Computed values

HSE06 ΔSCF on r2SCAN geometries gives a Zn atom (neighbours O at 1.94, 1.94, 1.95 and 1.98 Å; nearest metal Zn at 3.03 Å; 2.07 Å from the defect) at an O vacancy (charge +2; the missing O was bonded to 1 In, 1 Ga and 1 Zn; nearest metals In at 1.7 Å, Zn at 2.1 Å, Zn at 3.0 Å, Ga at 3.1 Å and Ga at 3.4 Å) in amorphous InGaZnO4 (a-InGaZnO4) (remark: not checked against measurements; a learned potential made the glass; includes a lasting rearrangement of the glass; without the cell's charged background, about 0.2 eV higher per unit of positive charge) a Zn 2p core-level shift (CLS) from the mean Zn binding energy in the pristine film of -0.75 eV.